compound	symmetry	theory	result
SrNb8O14	Pbam, no. 55	r2SCAN	electron effective mass along c 0.82 m0; conduction-band effective mass along a 2.7 m0; electron m* (∥ b) 3.6 m0
PdPaBr6	C2/m, no. 12	r2SCAN+rVV10	electron effective mass along c 0.54 m0; electron m* (∥ b) 30 m0
KMnSbI6	P312	r2SCAN+U+rVV10	electron effective mass in the ab plane 1.2 m0; electron effective mass along c 0.81 m0
B3N3H12	Pbcm	r2SCAN+rVV10	electron m* (∥ b) 0.76 m0; electron effective mass along c 2.6 m0; conduction-band effective mass along a 3.0 m0
La2FePtO6	P-1, no. 2	r2SCAN+U	conduction-band effective mass at 21° from [111] 1.4 m0; conduction-band effective mass at 20° from [1−1−1] 1.5 m0; conduction-band effective mass at 10° from [101] 2.4 m0
RbCdInBr6	P312, no. 149	r2SCAN+rVV10	electron effective mass in the ab plane 0.63 m0; electron effective mass along c 0.59 m0
MgSnGeO5	C2/c, no. 15	r2SCAN	electron effective mass in a direction tilted 13 degrees from the perpendicular to the ab plane 0.32 m0; effective mass of electrons in the plane perpendicular to that direction 0.33 m0
Sr4BiSbO	I4mm, no. 107	r2SCAN+rVV10	electron effective mass in the ab plane 0.20 m0; electron effective mass along c 0.92 m0
RbSrTaS4	P2_1/m, no. 11	r2SCAN+rVV10	electron m* (∥ b) 0.70 m0; electron m* at 13° relative to the c axis 1.6 m0; electron mass in a direction 13° away from the perpendicular to the b–c plane 4.2 m0
FeTe	Cmme, no. 67	r2SCAN+rVV10	conduction-band effective mass along a 1.1 m0; electron m* (∥ b) 1.3 m0; electron effective mass along c 1.9 m0
NaLiSr2Br6	R3	r2SCAN+rVV10	electron effective mass in the ab plane 0.35 m0; electron effective mass along c 0.37 m0
CaPtCl6	C2/c	r2SCAN+rVV10	conduction-band effective mass at 19° from [10−1] 2.5 m0; electron m* (∥ b) 2.8 m0; conduction-band effective mass at 17° from [101] 4.9 m0
CuC10N2H6I4Cl2	P-1	r2SCAN+rVV10	electron mass in a direction 15° away from the perpendicular to the b–c plane 4.5 m0; conduction-band effective mass at 14° from [011] 10 m0; conduction-band effective mass at 7° from [01−1] 23 m0
RbMoCl6	C2/c, no. 15	r2SCAN+U+rVV10	electron effective mass in a direction tilted 7 degrees from the a axis 2.5 m0; electron m* (∥ b) 3.9 m0; electron effective mass in a direction tilted 7 degrees from the perpendicular to the ab plane 8.1 m0
AgV2(P2O7)2	P-1, no. 2	r2SCAN+U	electron effective mass in a direction tilted 3 degrees from the a axis 3.5 m0; conduction-band effective mass at 12° from [011] 17 m0
Ba2YV3O11	P21/c	r2SCAN	electron m* (∥ b) 2.9 m0; electron m* at 2° relative to the c axis 11 m0